Relaxed structures from a DFT study of RuH2(PF3)4 adsorbed on Al-terminated RuAl(100) precovered with 1.9 CH3CH(CH2)CH3 per nm²

They can include metastable forms and reference structures, such as a clean host or a free molecule. Learned potentials proposed many of the starting structures, and made any amorphous part.

A slab (Al72C12F12H29P4Ru55), relaxed in rev-vdW-DF2 with the first 72 atoms held:
184
Lattice="12.6974 0 0 0 12.6974 0 0 0 32.5" pbc="T T F"
Al 0 0 6
Al 4.233 0 6
Al 8.465 0 6
Al 2.116 2.116 6
Al 6.349 2.116 6
Al 10.581 2.116 6
Al 0 4.233 6
Al 4.233 4.233 6
Al 8.465 4.233 6
Al 2.116 6.349 6
Al 6.349 6.349 6
Al 10.581 6.349 6
Al 0 8.465 6
Al 4.233 8.465 6
Al 8.465 8.465 6
Al 2.116 10.581 6
Al 6.349 10.581 6
Al 10.581 10.581 6
Ru 2.116 0 7.496
Ru 6.349 0 7.496
Ru 10.581 0 7.496
Ru 0 2.116 7.496
Ru 4.233 2.116 7.496
Ru 8.465 2.116 7.496
Ru 2.116 4.233 7.496
Ru 6.349 4.233 7.496
Ru 10.581 4.233 7.496
Ru 0 6.349 7.496
Ru 4.233 6.349 7.496
Ru 8.465 6.349 7.496
Ru 2.116 8.465 7.496
Ru 6.349 8.465 7.496
Ru 10.581 8.465 7.496
Ru 0 10.581 7.496
Ru 4.233 10.581 7.496
Ru 8.465 10.581 7.496
Al 0 0 8.993
Al 4.233 0 8.993
Al 8.465 0 8.993
Al 2.116 2.116 8.993
Al 6.349 2.116 8.993
Al 10.581 2.116 8.993
Al 0 4.233 8.993
Al 4.233 4.233 8.993
Al 8.465 4.233 8.993
Al 2.116 6.349 8.993
Al 6.349 6.349 8.993
Al 10.581 6.349 8.993
Al 0 8.465 8.993
Al 4.233 8.465 8.993
Al 8.465 8.465 8.993
Al 2.116 10.581 8.993
Al 6.349 10.581 8.993
Al 10.581 10.581 8.993
Ru 2.116 0 10.489
Ru 6.349 0 10.489
Ru 10.581 0 10.489
Ru 0 2.116 10.489
Ru 4.233 2.116 10.489
Ru 8.465 2.116 10.489
Ru 2.116 4.233 10.489
Ru 6.349 4.233 10.489
Ru 10.581 4.233 10.489
Ru 0 6.349 10.489
Ru 4.233 6.349 10.489
Ru 8.465 6.349 10.489
Ru 2.116 8.465 10.489
Ru 6.349 8.465 10.489
Ru 10.581 8.465 10.489
Ru 0 10.581 10.489
Ru 4.233 10.581 10.489
Ru 8.465 10.581 10.489
Al 4.238 0.002 11.958
Al 2.115 2.116 11.96
Al 6.355 2.123 11.96
Al 10.578 2.111 11.953
Al 0.008 4.241 11.963
Al 4.232 4.237 11.956
Al 8.46 4.224 11.966
Al 6.35 6.345 11.96
Al 2.122 6.358 11.997
Al 10.591 6.351 11.968
Al 4.208 8.461 11.958
Al 8.47 8.473 11.968
Al 12.692 8.458 11.98
Al 2.113 10.574 11.981
Al 6.349 10.592 11.955
Al 10.584 10.578 11.965
Al 8.464 12.694 11.981
Al 12.695 12.688 11.969
Ru 6.378 0.008 13.534
Ru 0.002 2.112 13.518
Ru 4.236 2.121 13.504
Ru 8.466 2.094 13.54
Ru 10.582 4.236 13.486
Ru 2.115 4.255 13.53
Ru 6.357 4.256 13.536
Ru 8.468 6.348 13.506
Ru 0.024 6.37 13.544
Ru 4.236 6.351 13.522
Ru 10.574 8.447 13.517
Ru 6.345 8.465 13.472
Ru 0.032 10.549 13.528
Ru 4.201 10.585 13.499
Ru 8.461 10.599 13.543
Ru 2.113 12.675 13.533
Ru 10.56 12.696 13.515
Ru 2.074 8.464 13.561
Al 4.217 8.47 14.736
Al 6.322 10.569 14.739
Al 10.6 10.569 14.748
Al 2.116 2.114 14.755
Al 6.355 2.131 14.773
Al 10.583 2.123 14.757
Al 4.237 4.242 14.766
Al 8.479 4.218 14.819
Al 12.684 4.254 14.783
Al 10.591 6.337 14.84
Al 8.449 8.467 14.841
Al 4.248 12.694 14.755
Al 12.676 12.669 14.786
Al 6.373 6.389 14.85
Al 12.653 8.452 14.996
Al 2.139 6.352 15.068
Al 2.116 10.575 15.066
Al 8.491 12.696 15.086
F 8.689 4.469 16.728
H 6.675 6.636 16.739
F 12.436 8.4 16.697
H 8.306 8.521 16.758
H 0.413 12.185 16.782
P 9.492 6.069 17.04
H 10.382 1.932 17.068
H 0.404 5.049 17.125
C 2.198 6.296 17.082
C 2.039 10.734 17.087
C 8.431 12.632 17.102
H 2.425 3.538 17.244
H 7.483 12.11 17.329
H 7.877 2.016 17.369
H 3.243 6.106 17.396
H 1.964 7.326 17.405
H 3.056 10.992 17.436
H 1.818 9.724 17.472
H 9.228 11.956 17.476
H 2.407 0.736 17.613
C 1.028 11.74 17.644
F 5.996 10.232 17.7
C 1.268 5.31 17.803
C 8.469 1.242 17.909
Ru 7.715 7.371 17.894
F 4.54 8.36 17.865
C 9.894 1.771 18.056
C 1.98 4.002 18.143
H 12.176 10.265 18.05
C 1.695 0.247 18.301
F 10.311 5.373 18.256
P 5.997 8.769 18.314
H 0.955 0.997 18.62
H 10.525 1.039 18.588
H 9.938 2.732 18.59
H 1.294 3.272 18.598
F 6.194 4.526 18.572
C 12.676 11.103 18.556
H 0.1 6.843 18.813
H 2.802 4.191 18.855
H 11.92 11.838 18.877
C 0.647 5.923 19.062
H 6.784 0.76 19.21
P 6.986 5.722 19.224
H 2.263 12.621 19.189
C 7.834 1.083 19.297
F 10.632 8.255 19.27
P 9.072 8.382 19.375
F 8.98 9.952 19.496
H 0.469 10.699 19.457
H 12.652 5.225 19.56
H 1.447 6.184 19.776
F 5.665 9.173 19.8
H 8.372 0.316 19.879
H 7.857 2.024 19.869
F 8.011 4.879 20.07
F 5.967 6.053 20.383
F 8.913 8.031 20.904

A slab (Al72C12F12H29P4Ru55), relaxed in rev-vdW-DF2 with the first 72 atoms held:
184
Lattice="12.6974 0 0 0 12.6974 0 0 0 32.5" pbc="T T F"
Al 0 0 6
Al 4.233 0 6
Al 8.465 0 6
Al 2.116 2.116 6
Al 6.349 2.116 6
Al 10.581 2.116 6
Al 0 4.233 6
Al 4.233 4.233 6
Al 8.465 4.233 6
Al 2.116 6.349 6
Al 6.349 6.349 6
Al 10.581 6.349 6
Al 0 8.465 6
Al 4.233 8.465 6
Al 8.465 8.465 6
Al 2.116 10.581 6
Al 6.349 10.581 6
Al 10.581 10.581 6
Ru 2.116 0 7.496
Ru 6.349 0 7.496
Ru 10.581 0 7.496
Ru 0 2.116 7.496
Ru 4.233 2.116 7.496
Ru 8.465 2.116 7.496
Ru 2.116 4.233 7.496
Ru 6.349 4.233 7.496
Ru 10.581 4.233 7.496
Ru 0 6.349 7.496
Ru 4.233 6.349 7.496
Ru 8.465 6.349 7.496
Ru 2.116 8.465 7.496
Ru 6.349 8.465 7.496
Ru 10.581 8.465 7.496
Ru 0 10.581 7.496
Ru 4.233 10.581 7.496
Ru 8.465 10.581 7.496
Al 0 0 8.993
Al 4.233 0 8.993
Al 8.465 0 8.993
Al 2.116 2.116 8.993
Al 6.349 2.116 8.993
Al 10.581 2.116 8.993
Al 0 4.233 8.993
Al 4.233 4.233 8.993
Al 8.465 4.233 8.993
Al 2.116 6.349 8.993
Al 6.349 6.349 8.993
Al 10.581 6.349 8.993
Al 0 8.465 8.993
Al 4.233 8.465 8.993
Al 8.465 8.465 8.993
Al 2.116 10.581 8.993
Al 6.349 10.581 8.993
Al 10.581 10.581 8.993
Ru 2.116 0 10.489
Ru 6.349 0 10.489
Ru 10.581 0 10.489
Ru 0 2.116 10.489
Ru 4.233 2.116 10.489
Ru 8.465 2.116 10.489
Ru 2.116 4.233 10.489
Ru 6.349 4.233 10.489
Ru 10.581 4.233 10.489
Ru 0 6.349 10.489
Ru 4.233 6.349 10.489
Ru 8.465 6.349 10.489
Ru 2.116 8.465 10.489
Ru 6.349 8.465 10.489
Ru 10.581 8.465 10.489
Ru 0 10.581 10.489
Ru 4.233 10.581 10.489
Ru 8.465 10.581 10.489
Al 12.694 0 11.962
Al 2.115 2.116 11.962
Al 6.355 2.115 11.953
Al 10.576 2.115 11.953
Al 0.006 4.236 11.956
Al 4.227 4.237 11.954
Al 8.464 4.228 11.959
Al 6.346 6.348 11.96
Al 10.584 6.347 11.955
Al 2.118 6.355 11.985
Al 0.006 8.462 11.957
Al 4.226 8.463 11.956
Al 8.463 8.47 11.96
Al 2.116 10.575 11.981
Al 6.346 10.586 11.959
Al 10.582 10.586 11.958
Al 4.237 12.694 11.959
Al 8.464 12.693 11.977
Ru 6.378 0.003 13.533
Ru 10.556 0.003 13.523
Ru 4.235 2.119 13.504
Ru 8.465 2.085 13.54
Ru 12.696 2.118 13.512
Ru 6.349 4.237 13.517
Ru 10.584 4.233 13.51
Ru 2.114 4.258 13.543
Ru 0.03 6.345 13.533
Ru 4.21 6.347 13.532
Ru 2.117 8.462 13.543
Ru 6.351 8.463 13.502
Ru 10.573 8.464 13.501
Ru 0.027 10.584 13.516
Ru 4.199 10.582 13.522
Ru 2.113 12.674 13.543
Ru 8.462 6.352 13.557
Ru 8.466 10.605 13.552
Al -0.001 8.468 14.75
Al 6.322 10.582 14.746
Al 4.25 -0.001 14.754
Al 2.118 2.112 14.751
Al 6.348 2.117 14.766
Al 10.583 2.117 14.768
Al -0.001 4.233 14.787
Al 4.233 4.233 14.766
Al 8.468 4.206 14.755
Al 6.324 6.356 14.791
Al 10.61 6.351 14.751
Al 4.23 8.467 14.752
Al 8.458 8.49 14.796
Al 10.607 10.581 14.751
Al 12.674 12.695 14.777
Al 2.121 6.36 15.08
Al 2.101 10.565 15.066
Al 8.465 12.688 15.091
H 0.408 12.205 16.858
H 0.426 4.888 17.114
C 2.026 6.368 17.11
C 2.052 10.778 17.093
C 8.688 12.65 17.108
H 6.463 1.565 17.182
H 2.643 3.678 17.221
H 9.725 12.281 17.246
H 8.936 2.094 17.277
H 1.583 7.349 17.374
H 12.139 9.95 17.396
H 3.006 11.278 17.353
H 3.053 6.392 17.522
H 6.562 6.726 17.547
H 8.046 8.322 17.484
H 2.091 9.784 17.573
H 8.039 11.874 17.556
F 10.244 6.379 17.696
F 4.405 8.613 17.705
C 0.879 11.571 17.677
F 8.597 4.651 17.784
C 1.239 5.25 17.806
F 5.974 10.411 17.782
C 8.519 1.264 17.89
C 7.04 1.571 18.129
C 2.123 4.043 18.124
C 12.462 10.657 18.182
H 2.056 0.58 18.351
H 1.541 3.206 18.542
P 8.941 6.009 18.5
P 5.684 9.045 18.507
H 11.577 11.226 18.511
H 6.884 2.548 18.61
C 1.3 12.581 18.747
H 6.584 0.793 18.766
Ru 7.333 7.544 18.774
H 2.896 4.323 18.86
H 12.577 6.594 18.862
H 0.125 10.057 19.034
H 0.443 0.475 19.111
H 10.359 1.104 19.054
C 0.53 5.732 19.076
C 9.281 1.266 19.221
H 12.614 4.938 19.533
H 1.746 12.056 19.608
H 9.161 2.221 19.761
F 9.639 5.405 19.777
H 1.277 6.057 19.82
F 10.127 8.954 19.824
F 4.969 9.623 19.783
H 8.919 0.458 19.877
F 6.265 4.712 20.117
P 8.583 8.857 20.127
P 6.148 6.283 20.229
F 4.575 6.39 20.195
F 8.265 10.4 20.192
F 8.684 8.587 21.677
F 6.343 6.402 21.789

A slab (Al72C12F12H29P4Ru55), relaxed in rev-vdW-DF2 with the first 72 atoms held:
184
Lattice="12.6974 0 0 0 12.6974 0 0 0 32.5" pbc="T T F"
Al 0 0 6
Al 4.233 0 6
Al 8.465 0 6
Al 2.116 2.116 6
Al 6.349 2.116 6
Al 10.581 2.116 6
Al 0 4.233 6
Al 4.233 4.233 6
Al 8.465 4.233 6
Al 2.116 6.349 6
Al 6.349 6.349 6
Al 10.581 6.349 6
Al 0 8.465 6
Al 4.233 8.465 6
Al 8.465 8.465 6
Al 2.116 10.581 6
Al 6.349 10.581 6
Al 10.581 10.581 6
Ru 2.116 0 7.496
Ru 6.349 0 7.496
Ru 10.581 0 7.496
Ru 0 2.116 7.496
Ru 4.233 2.116 7.496
Ru 8.465 2.116 7.496
Ru 2.116 4.233 7.496
Ru 6.349 4.233 7.496
Ru 10.581 4.233 7.496
Ru 0 6.349 7.496
Ru 4.233 6.349 7.496
Ru 8.465 6.349 7.496
Ru 2.116 8.465 7.496
Ru 6.349 8.465 7.496
Ru 10.581 8.465 7.496
Ru 0 10.581 7.496
Ru 4.233 10.581 7.496
Ru 8.465 10.581 7.496
Al 0 0 8.993
Al 4.233 0 8.993
Al 8.465 0 8.993
Al 2.116 2.116 8.993
Al 6.349 2.116 8.993
Al 10.581 2.116 8.993
Al 0 4.233 8.993
Al 4.233 4.233 8.993
Al 8.465 4.233 8.993
Al 2.116 6.349 8.993
Al 6.349 6.349 8.993
Al 10.581 6.349 8.993
Al 0 8.465 8.993
Al 4.233 8.465 8.993
Al 8.465 8.465 8.993
Al 2.116 10.581 8.993
Al 6.349 10.581 8.993
Al 10.581 10.581 8.993
Ru 2.116 0 10.489
Ru 6.349 0 10.489
Ru 10.581 0 10.489
Ru 0 2.116 10.489
Ru 4.233 2.116 10.489
Ru 8.465 2.116 10.489
Ru 2.116 4.233 10.489
Ru 6.349 4.233 10.489
Ru 10.581 4.233 10.489
Ru 0 6.349 10.489
Ru 4.233 6.349 10.489
Ru 8.465 6.349 10.489
Ru 2.116 8.465 10.489
Ru 6.349 8.465 10.489
Ru 10.581 8.465 10.489
Ru 0 10.581 10.489
Ru 4.233 10.581 10.489
Ru 8.465 10.581 10.489
Al 0.003 0.001 11.957
Al 8.45 0.001 11.998
Al 2.121 2.117 11.981
Al 6.35 2.105 12.005
Al 10.579 2.119 11.97
Al 0.004 4.234 11.965
Al 4.238 4.228 11.961
Al 8.459 4.214 11.969
Al 2.109 6.339 11.963
Al 6.353 6.341 11.958
Al 10.592 6.351 11.957
Al 4.21 8.47 11.965
Al 8.475 8.48 11.974
Al 12.692 8.459 11.975
Al 2.123 10.588 11.96
Al 6.351 10.614 11.976
Al 10.562 10.572 11.961
Al 4.256 12.695 11.982
Ru 2.126 0.027 13.512
Ru 10.562 0.005 13.48
Ru 0.025 2.113 13.544
Ru 4.238 2.113 13.524
Ru 2.123 4.199 13.527
Ru 6.371 4.239 13.531
Ru 10.568 4.236 13.491
Ru 8.476 6.345 13.462
Ru 4.243 6.365 13.483
Ru 12.687 6.375 13.529
Ru 10.592 8.447 13.526
Ru 2.088 8.463 13.515
Ru 6.33 8.492 13.451
Ru 4.255 10.564 13.518
Ru 12.693 10.553 13.496
Ru 8.444 2.115 13.559
Ru 8.419 10.583 13.554
Ru 6.392 12.693 13.602
Al 2.126 10.593 14.745
Al 10.556 10.568 14.736
Al 12.681 12.67 14.737
Al 10.579 2.129 14.789
Al 4.255 4.254 14.755
Al 12.688 4.251 14.756
Al 2.121 6.334 14.756
Al 10.573 6.34 14.845
Al 6.383 6.408 14.813
Al 8.444 8.425 14.842
Al 4.252 12.683 14.802
Al 8.465 4.253 14.9
Al 4.197 8.447 14.902
Al 6.338 2.135 15.008
Al 6.323 10.533 14.996
Al 8.523 0.006 15.075
Al 2.147 2.095 15.08
Al 12.695 8.464 15.077
H 6.221 6.914 16.513
F 4.167 8.332 16.612
H 8.515 8.333 16.635
F 6.325 2.283 16.712
F 10.316 6.12 16.721
H 3.916 0.453 16.837
H 10.171 1.838 16.87
H 1.862 6.643 16.998
C 8.872 0.062 17.058
C 2.402 2.017 17.09
P 8.612 5.488 17.081
C 12.575 8.645 17.078
H 11.623 12.436 17.055
H 12.162 9.665 17.236
H 1.623 12.064 17.159
H 2.927 2.955 17.357
P 6.389 9.609 17.44
H 9.126 11.732 17.367
H 7.894 0.284 17.518
H 11.797 7.961 17.465
H 1.97 9.071 17.492
C 3.191 0.822 17.641
C 9.929 1.01 17.625
H 1.421 2.071 17.598
Ru 7.416 7.419 17.612
C 11.248 0.305 17.931
C 1.139 8.49 17.942
C 1.592 7.033 18.007
C 2.3 12.331 17.992
H 12.033 1.011 18.244
F 7.388 10.585 18.266
H 2.893 11.441 18.255
F 9.198 4.72 18.372
F 4.952 5.383 18.362
H 0.786 6.383 18.388
F 5.127 9.93 18.381
H 4.809 1.974 18.538
H 2.487 6.905 18.631
H 8.488 2.278 18.654
H 11.101 12.263 18.736
C 4.103 1.181 18.818
C 9.425 1.748 18.868
H 1.662 12.584 18.855
P 5.963 6.43 18.972
F 9.808 9.262 18.985
H 4.681 0.306 19.156
H 10.162 2.47 19.249
P 8.771 8.106 19.249
H 0.604 10.074 19.346
C 0.924 9.02 19.365
H 9.221 1.008 19.659
H 3.489 1.534 19.662
F 4.928 7.287 19.788
F 9.759 7.088 19.934
H 0.136 8.442 19.877
H 1.845 8.953 19.966
F 6.501 5.555 20.168
F 8.113 8.675 20.563

A slab (Al72C12F12H29P4Ru55), relaxed in rev-vdW-DF2 with the first 72 atoms held:
184
Lattice="12.6974 0 0 0 12.6974 0 0 0 32.5" pbc="T T F"
Al 0 0 6
Al 4.233 0 6
Al 8.465 0 6
Al 2.116 2.116 6
Al 6.349 2.116 6
Al 10.581 2.116 6
Al 0 4.233 6
Al 4.233 4.233 6
Al 8.465 4.233 6
Al 2.116 6.349 6
Al 6.349 6.349 6
Al 10.581 6.349 6
Al 0 8.465 6
Al 4.233 8.465 6
Al 8.465 8.465 6
Al 2.116 10.581 6
Al 6.349 10.581 6
Al 10.581 10.581 6
Ru 2.116 0 7.496
Ru 6.349 0 7.496
Ru 10.581 0 7.496
Ru 0 2.116 7.496
Ru 4.233 2.116 7.496
Ru 8.465 2.116 7.496
Ru 2.116 4.233 7.496
Ru 6.349 4.233 7.496
Ru 10.581 4.233 7.496
Ru 0 6.349 7.496
Ru 4.233 6.349 7.496
Ru 8.465 6.349 7.496
Ru 2.116 8.465 7.496
Ru 6.349 8.465 7.496
Ru 10.581 8.465 7.496
Ru 0 10.581 7.496
Ru 4.233 10.581 7.496
Ru 8.465 10.581 7.496
Al 0 0 8.993
Al 4.233 0 8.993
Al 8.465 0 8.993
Al 2.116 2.116 8.993
Al 6.349 2.116 8.993
Al 10.581 2.116 8.993
Al 0 4.233 8.993
Al 4.233 4.233 8.993
Al 8.465 4.233 8.993
Al 2.116 6.349 8.993
Al 6.349 6.349 8.993
Al 10.581 6.349 8.993
Al 0 8.465 8.993
Al 4.233 8.465 8.993
Al 8.465 8.465 8.993
Al 2.116 10.581 8.993
Al 6.349 10.581 8.993
Al 10.581 10.581 8.993
Ru 2.116 0 10.489
Ru 6.349 0 10.489
Ru 10.581 0 10.489
Ru 0 2.116 10.489
Ru 4.233 2.116 10.489
Ru 8.465 2.116 10.489
Ru 2.116 4.233 10.489
Ru 6.349 4.233 10.489
Ru 10.581 4.233 10.489
Ru 0 6.349 10.489
Ru 4.233 6.349 10.489
Ru 8.465 6.349 10.489
Ru 2.116 8.465 10.489
Ru 6.349 8.465 10.489
Ru 10.581 8.465 10.489
Ru 0 10.581 10.489
Ru 4.233 10.581 10.489
Ru 8.465 10.581 10.489
Al 4.239 0.006 11.96
Al 8.463 0.002 11.973
Al 12.693 0 11.965
Al 2.113 2.116 11.975
Al 6.346 2.117 11.964
Al 10.587 2.113 11.962
Al 0.007 4.237 11.962
Al 4.229 4.232 11.956
Al 8.462 4.223 11.955
Al 2.118 6.345 11.967
Al 6.351 6.353 11.959
Al 10.58 6.351 11.952
Al 0.003 8.46 11.973
Al 4.222 8.46 11.957
Al 8.469 8.468 11.965
Al 2.115 10.584 11.958
Al 6.352 10.58 11.952
Al 10.58 10.582 11.952
Ru 2.121 0.026 13.531
Ru 10.552 0.004 13.521
Ru 0.027 2.119 13.545
Ru 4.206 2.118 13.526
Ru 8.466 2.085 13.548
Ru 2.118 4.204 13.537
Ru 6.347 4.248 13.516
Ru 10.584 4.229 13.499
Ru 4.244 6.347 13.526
Ru 8.456 6.349 13.531
Ru 12.696 6.375 13.532
Ru 6.351 8.457 13.53
Ru 10.603 8.464 13.522
Ru 0.001 10.552 13.509
Ru 4.23 10.585 13.498
Ru 8.464 10.604 13.52
Ru 6.378 12.696 13.53
Ru 2.083 8.466 13.556
Al 8.468 4.208 14.741
Al 4.211 8.473 14.743
Al 10.581 10.582 14.745
Al 12.683 12.672 14.741
Al 6.326 2.12 14.755
Al 10.601 2.116 14.777
Al 4.234 4.228 14.773
Al -0.001 4.255 14.769
Al 2.116 6.327 14.764
Al 10.578 6.347 14.751
Al 8.487 8.486 14.776
Al 2.114 10.604 14.763
Al 6.347 10.58 14.752
Al 4.258 12.696 14.775
Al 6.355 6.356 14.862
Al 2.123 2.1 15.073
Al 12.686 8.462 15.084
Al 8.472 12.689 15.083
H 3.788 0.441 16.781
H 6.584 6.575 17.041
C 8.412 0.04 17.112
C 2.279 2 17.102
C 12.469 8.648 17.093
H 1.882 6.791 17.249
H 11.938 9.616 17.212
H 11.106 12.09 17.165
H 7.448 0.536 17.347
H 9.91 1.609 17.253
H 2.589 3.005 17.446
H 1.264 1.841 17.511
F 8.46 4.233 17.549
H 11.752 7.885 17.456
F 4.348 8.601 17.476
H 1.797 9.26 17.543
H 8.31 11.706 17.504
C 3.237 0.936 17.649
H 8.127 8.053 17.625
H 1.743 12.045 17.678
F 10.143 5.915 17.795
F 6.102 10.193 17.811
C 9.541 0.749 17.873
H 4.911 2.291 17.963
C 0.997 8.649 18.017
C 10.733 12.517 18.113
C 1.543 7.233 18.207
C 2.509 12.483 18.342
P 8.734 5.547 18.388
P 5.647 8.792 18.362
C 4.356 1.514 18.515
H 11.573 0.342 18.599
H 0.761 6.568 18.61
Ru 7.133 7.12 18.574
H 3.201 11.679 18.642
F 4.458 5.17 18.653
H 5.075 0.738 18.827
H 10.434 11.673 18.759
H 2.4 7.208 18.898
H 8.213 2.02 19.054
H 1.993 0.149 19.246
C 9.065 1.34 19.205
H 0.323 10.308 19.266
H 3.936 1.983 19.419
C 0.692 9.278 19.382
P 5.643 5.711 19.539
H 9.866 1.896 19.72
F 9.234 4.855 19.708
F 4.924 9.303 19.666
H 8.728 0.531 19.874
H 12.608 8.699 19.904
H 1.584 9.305 20.031
F 6.14 4.327 20.112
P 8.137 8.1 20.339
F 8.127 9.676 20.407
F 9.688 7.879 20.529
F 4.791 6.179 20.78
F 7.689 7.814 21.825

A slab (Al72C12F12H29P4Ru55), relaxed in rev-vdW-DF2 with the first 72 atoms held:
184
Lattice="12.6974 0 0 0 12.6974 0 0 0 32.5" pbc="T T F"
Al 0 0 6
Al 4.233 0 6
Al 8.465 0 6
Al 2.116 2.116 6
Al 6.349 2.116 6
Al 10.581 2.116 6
Al 0 4.233 6
Al 4.233 4.233 6
Al 8.465 4.233 6
Al 2.116 6.349 6
Al 6.349 6.349 6
Al 10.581 6.349 6
Al 0 8.465 6
Al 4.233 8.465 6
Al 8.465 8.465 6
Al 2.116 10.581 6
Al 6.349 10.581 6
Al 10.581 10.581 6
Ru 2.116 0 7.496
Ru 6.349 0 7.496
Ru 10.581 0 7.496
Ru 0 2.116 7.496
Ru 4.233 2.116 7.496
Ru 8.465 2.116 7.496
Ru 2.116 4.233 7.496
Ru 6.349 4.233 7.496
Ru 10.581 4.233 7.496
Ru 0 6.349 7.496
Ru 4.233 6.349 7.496
Ru 8.465 6.349 7.496
Ru 2.116 8.465 7.496
Ru 6.349 8.465 7.496
Ru 10.581 8.465 7.496
Ru 0 10.581 7.496
Ru 4.233 10.581 7.496
Ru 8.465 10.581 7.496
Al 0 0 8.993
Al 4.233 0 8.993
Al 8.465 0 8.993
Al 2.116 2.116 8.993
Al 6.349 2.116 8.993
Al 10.581 2.116 8.993
Al 0 4.233 8.993
Al 4.233 4.233 8.993
Al 8.465 4.233 8.993
Al 2.116 6.349 8.993
Al 6.349 6.349 8.993
Al 10.581 6.349 8.993
Al 0 8.465 8.993
Al 4.233 8.465 8.993
Al 8.465 8.465 8.993
Al 2.116 10.581 8.993
Al 6.349 10.581 8.993
Al 10.581 10.581 8.993
Ru 2.116 0 10.489
Ru 6.349 0 10.489
Ru 10.581 0 10.489
Ru 0 2.116 10.489
Ru 4.233 2.116 10.489
Ru 8.465 2.116 10.489
Ru 2.116 4.233 10.489
Ru 6.349 4.233 10.489
Ru 10.581 4.233 10.489
Ru 0 6.349 10.489
Ru 4.233 6.349 10.489
Ru 8.465 6.349 10.489
Ru 2.116 8.465 10.489
Ru 6.349 8.465 10.489
Ru 10.581 8.465 10.489
Ru 0 10.581 10.489
Ru 4.233 10.581 10.489
Ru 8.465 10.581 10.489
Al 2.111 10.581 11.948
Al -0.001 0.007 11.958
Al 4.237 0.004 11.952
Al 8.46 0.002 11.954
Al 2.119 2.118 11.959
Al 6.35 2.123 11.984
Al 10.577 2.117 11.962
Al 0 4.234 11.974
Al 4.232 4.232 11.964
Al 8.466 4.232 11.965
Al 2.119 6.347 11.958
Al 6.349 6.34 11.982
Al 10.579 6.348 11.96
Al -0.001 8.457 11.962
Al 4.237 8.462 11.951
Al 8.463 8.464 11.956
Al 6.35 10.581 11.963
Al 10.584 10.581 11.95
Ru 2.115 -0.001 13.511
Ru 6.347 0.021 13.541
Ru 10.58 0.003 13.515
Ru 4.263 2.114 13.526
Ru 8.436 2.114 13.529
Ru 12.696 2.144 13.545
Ru 2.087 4.233 13.519
Ru 6.351 4.23 13.549
Ru 10.61 4.231 13.517
Ru 0.002 6.325 13.55
Ru 4.262 6.35 13.523
Ru 8.435 6.351 13.522
Ru 6.351 8.443 13.536
Ru 2.115 8.467 13.511
Ru 10.584 8.467 13.519
Ru -0.001 10.578 13.543
Ru 4.229 10.584 13.509
Ru 8.465 10.579 13.518
Al 4.231 0.004 14.768
Al 8.461 0.001 14.765
Al 12.694 0.023 14.762
Al 2.141 2.122 14.754
Al 10.559 2.124 14.774
Al 4.213 4.235 14.753
Al 8.486 4.232 14.759
Al 2.14 6.345 14.752
Al 10.557 6.344 14.751
Al 0.006 8.44 14.791
Al 4.236 8.465 14.757
Al 8.464 8.46 14.785
Al 2.119 10.581 14.764
Al 6.347 10.578 14.761
Al 10.573 10.586 14.763
Al 6.353 2.131 15.084
Al 12.693 4.228 15.078
Al 6.354 6.325 15.065
H 7.991 7.982 16.899
H 8.496 0.574 17.096
C 6.209 2.193 17.107
C 12.552 4.292 17.101
C 6.341 6.564 17.086
H 0.776 1.685 17.235
H 11.144 2.63 17.162
H 5.566 3.076 17.306
H 11.971 5.212 17.318
H 5.397 7.103 17.299
H 8.922 5.692 17.376
H 5.612 1.322 17.451
H 8.175 3.019 17.499
H 0.859 4.469 17.529
H 0.707 8.714 17.514
H 6.24 5.582 17.586
F 2.547 6.442 17.743
C 7.518 7.33 17.7
C 11.916 3.102 17.832
F 10.491 9.351 17.81
C 7.469 2.301 17.978
F 1.922 11.688 18.03
C 8.191 0.957 18.091
C 0.255 2.023 18.148
C 8.619 6.388 18.179
F 11.576 11.421 18.215
F 3.654 10.083 18.33
H 6.359 9.031 18.421
H 7.53 0.197 18.542
H 9.518 6.932 18.511
H 12.493 1.14 18.619
H 9.109 1.026 18.697
H 1.019 2.422 18.836
C 7.098 8.307 18.801
P 11.539 9.962 18.81
H 10.377 4.238 18.887
H 8.256 5.778 19.022
P 2.253 10.455 18.96
C 11.179 3.518 19.109
P 2.149 7.085 19.124
H 12.333 7.572 19.056
Ru 0.718 8.809 19.181
H 7.957 8.87 19.201
H 6.659 3.814 19.327
C 7.157 2.834 19.382
H 10.73 2.653 19.624
H 6.629 7.758 19.635
F 3.599 7.255 19.712
H 11.881 4.002 19.808
H 6.475 2.144 19.907
F 1.748 5.775 19.887
H 8.067 2.945 19.994
F 10.557 10.232 20.012
F 2.787 11.264 20.205
P 0.54 8.801 21.434
F 12.078 7.976 22.106
F 0.307 10.165 22.191
F 1.736 8.26 22.31
